Simulation summary

[r²SCAN] Pd4ZrSc2Ge4 (Immm): permittivity at 633 nm (ε1) = 4.2, permittivity at 633 nm (ε2) = 18
[r²SCAN] MoWVTi (F-43m): permittivity at 633 nm (ε1) = 3.6, permittivity at 633 nm (ε2) = 23